First-principles data

According to r²SCAN, SrGe₂As₂ (space group P4₂mc) has a bulk modulus of 51 GPa.
According to r²SCAN, GdAlWO6 (space group Pna21) (remark: the magnetic order is undecided) has a largest atomic moment of 6.87 μB, a magnetisation of 0.00 T and a lead of parallel spins over the best other order of -1 meV per magnetic atom.
According to HSE06, TiLaSrN₃ (space group P4/nmm) has a calculated least direct gap of 1.49 eV.
According to r2SCAN+U, CuYO₃ (space group Pnma) has a density of 5.89 g/cm³ and an energy above competing phases of 63 meV/atom.
At the PBEsol level, Mg₂La₈P₃S₆ (space group R3̄m) shows a volume of 24.0 Å³ per atom.
According to AMSET without the carriers' screening of phonons (r2SCAN's bands fitted to HSE06's, with spin-orbit coupling), half-Heusler BiPdLa (temperature: 300, bands: hse06, carriers: holes, doping: 19) has a Seebeck coefficient with 10¹⁹ holes per cm³ at 300 K by AMSET of 192 μV/K, a peak power factor with holes at 300 K by AMSET of 30.7 μW/(cm K²), a peak power factor with holes at 300 K by AMSET along the best axis of 30.7 μW/(cm K²), a ratio of the best axis's peak power factor with holes at 300 K by AMSET to the worst axis's at that doping of 1.0 and a peak figure of merit with holes at 300 K for an assumed lattice of 0.63.
According to HSE06, Sr2AlSiBO7 (space group P21) has a calculated least direct gap of 6.41 eV.
At the r2SCANh level, MgGaAlGeAs4 (space group I-4) shows a net moment of 0.00 μB per atom.